DFT results

| Formula | Space group | Method | Highest principal long-wave refractive index | Energy of the single oscillator that stands for its dispersion [eV] |
|---|---|---|---|---|
| strontium tantalum oxide Sr3Ta2O8 | C2/c | r2SCAN with the gap of HSE06, with independent particles | 1.89 | 10.1 |